First-principles data

## α-cristobalite SiO2(101) with 4.9 single silanols per nm², Hf atom (in C8H19HfN2; bonded to 2 N and C, and to 2 O of the surface) of the adsorbed product of the step O-Hf(NEt2)3* → O-Hf(NEt2)(NEtCHMe)* + HNEt2 (earlier: Hf(NEt2)4 binds at O-H and loses NEt2 as HNEt2), coverage 0.61 per nm²
HSE06 ΔSCF on r2SCAN+rVV10 geometries results
remark: not checked against measurements; the product may have lower forms; less sure for a transition metal in a compound
core-level Hf 4f7/2 binding-energy shift (relative to Hf bonded to 4 N in gaseous Hf(NEt2)4): 0.65 eV